We ran HSE06 on Cu$_{3}$TlO$_{2}$ (space group P2) and found that its theoretical band gap is 0.84 eV.

When Na2MnSnS4 (space group I-4, No. 82) (under biaxial strain of +3% in the (001) plane, other dimensions fixed) is calculated with HSE06, the theoretical band gap is 2.97 eV. Experimentally, unstrained NaSn0.5Mn0.5S2 (alloy, trigonal, R-3m) has a band gap of 0.7 eV.

When Mg$_{2}$Ge$_{4}$S$_{3}$Se$_{3}$ (space group Cm) is calculated with HSE06, the theoretical band gap is 1.16 eV.

When Na2SnGeBr6 (space group R3) is calculated with HSE06, the theoretical band gap is 2.36 eV.